Crystal & Symmetry & System & Functional & Remark & Result \\
\hline
Au6In5Bi & R32 & +4.5% uniaxial strain along [1-100], other dimensions held & r²SCAN & - & mean nearest-neighbour (NN) spacing 2.826 Å; minimum distance from Bi to its nearest neighbors 3.021 Å; longest Bi–neighbour distance in the first coordination sphere 3.054 Å \\
Ti$_{4}$MoWSe$_{2}$Te$_{10}$ & Cm, no. 8 & - & HSE06 & - & D(E) averaged from about 0.4 eV below to about 0.4 eV above E$_{F}$ 0.495 states/eV per atom \\
TiTaIrCo$_{5}$ & Pmm2, no. 25 & - & OFR2 & doubtful: it includes the strain energy of another functional's geometry & formation energy -0.33 eV atom⁻¹ \\
Sr$_{2}$HfSe$_{4}$ & I4/mmm, no. 139 & on the lattice of Ba2HfSe4 & HSEsol & - & theoretical E$_{g}$ 1.03 eV \\
SbP$_{5}$ & Cm, no. 8 & -4.5% biaxial strain in the (001) plane & r2SCAN+D3(BJ) & - & a-axis lattice constant 12.55 Å; b 3.330 Å; c-axis length 5.662 Å; crystallographic density D$_{x}$ 3.997 g/cm³; mean nearest-neighbour (NN) spacing 2.270 Å; minimum distance from Sb to its nearest neighbors 2.504 Å \\
ScInCS & P2/m, no. 10 & +1.5% uniaxial strain along [001], other dimensions held & PET-MAD-S 1.6 (machine-learned potential) & - & strain energy 2.469 meV/atom; tension-positive uniaxial stress 3.236 GPa \\
MgHg$_{2}$Zn$_{2}$Se$_{5}$ & I$\bar{4}$m2, no. 119 & - & r²SCAN & - & hole eff. mass (directional harmonic avg.) 0.215 m_0 \\
MgCdGe & F$\bar{4}$3m, no. 216 & +2.25% uniaxial strain along [111], other dimensions held & r²SCAN & - & strain energy 3.642 meV/atom; tension-positive uniaxial stress 2.313 GPa \\
Sn$_{5}$Se$_{2}$I$_{6}$ & C2/m, no. 12 & - & r2SCAN+rVV10 & - & first-shell ⟨d⟩ at the Sn site 2.955 Å \\
Ni4Sn & R-3m & - & HSE06 & - & D(E) averaged from about 0.2 eV below to about 0.2 eV above E$_{F}$ 0.362 states/eV per atom; spin polarization near the Fermi level -22.56 %; maximum site-projected spin moment 1.183 Bohr magnetons \\
In$_{6}$AsP$_{5}$ & P31m, no. 157 & +4.5% shear strain between [11-20] and [1-100] & r²SCAN & - & strain energy 5.478 meV/atom; stress in shear 1.491 GPa \\
ZrSiC$_{2}$ & P3m1, no. 156 & - & r²SCAN & - & formation energy -0.15 eV atom⁻¹ \\
C$_{8}$H$_{22}$N$_{2}$O$_{20}$ & P$\bar{1}$, no. 2 & at 1.5 GPa & rev-vdW-DF2 & doubtful: the cell's symmetry or starting geometry may have kept it from a lower structure & electron effective mass 8.19 m_0 \\
Ta$_{5}$VPt$_{2}$ & P$\bar{4}$m2, no. 115 & spins alternating (001) planes & GGA-PBEsol & - & D(E) averaged from about 0.4 eV below to about 0.4 eV above E$_{F}$ 1.051 states/eV per atom; maximum site-projected spin moment 0.002 Bohr magnetons; relative energy vs. FM start 12.98 meV per V atom \\
W$_{2}$Cu & P6$_{3}$/mmc, no. 194 & on the lattice of V2Cu & LDA & - & D(E) averaged from about 0.2 eV below to about 0.2 eV above E$_{F}$ 0.487 states/eV per atom \\
MnFe4Pt3Co4 & Pmmm & - & GGA-PBEsol & doubtful: it relaxed to a cell whose proportions differ from the given one's by over 8% & bulk modulus 206 GPa \\
CaIr$_{2}$In$_{2}$ & P2$_{1}$/m, no. 11 & - & GGA-PBEsol & - & volume per atom 21.5 Å³ per atom \\
LaTiO$_{3}$ & Imma, no. 74 & - & r²SCAN & - & D(E) averaged from about 0.2 eV below to about 0.2 eV above E$_{F}$ 0.468 states/eV per atom; shear modulus (VRH average) 56.68 GPa; Hill-averaged Young's modulus 154.8 GPa; ν$_{H}$ 0.366; isotropic aggregate V$_{P}$ 6.482 km/s; shear sound speed (polycrystalline) 2.983 km/s \\
CdGeO$_{3}$ & R$\bar{3}$c, no. 167 & at 5 GPa & rSCAN & - & electron effective mass 0.22 m_0 \\
La5Bi3 & P63/mcm & - & LDA & - & D(E) averaged from about 0.4 eV below to about 0.4 eV above E$_{F}$ 0.984 states/eV per atom \\
Cu$_{3}$Ir$_{4}$ & I4/mmm, no. 139 & - & GGA-PBEsol & without LO-TO splitting & highest optical phonon frequency at Γ 246 cm^-1 \\
CoCu & C2, no. 5 & - & GGA-PBEsol & - & crystallographic density D$_{x}$ 9.350 g/cm³; mean nearest-neighbour (NN) spacing 2.437 Å; a-axis lattice constant 8.635 Å; b 4.951 Å; c-axis length 4.339 Å; lattice angle β of the conventional cell 110.3 deg \\
HfVO$_{4}$ & I$\bar{4}$m2, no. 119 & - & r2SCAN+rVV10 & doubtful: it includes the strain energy of another functional's geometry & formation energy -3.22 eV atom⁻¹ \\
Pb$_{2}$Sn$_{2}$SeTe$_{3}$ & C2/m, no. 12 & - & MACE-MPA-0 (machine-learned potential) & - & volume per atom 32.8 Å³ per atom \\